{"formula": "Ta3Se4 (11-20)", "sg": "P6_3/m", "case": "slab thickness = 10.0 Å", "xc": "r2SCAN meta-GGA", "workfunction [eV]": 4.5}
{"formula": "Ba2TmCu3O6 (101)", "sg": "P4/mmm", "case": "slab thickness = 3.6 Å", "xc": "DFT (PBEsol)", "workfunction [eV]": 4.0}
{"formula": "SrCa2Pd2 (100)", "sg": "P4/mbm", "case": "slab thickness = 7.9 Å", "xc": "DFT (PBEsol)", "workfunction [eV]": 2.5}
{"formula": "Hf4TiC5 (100)", "sg": "I4/m", "case": "slab thickness = 3.6 Å", "xc": "SG4", "workfunction [eV]": 3.5}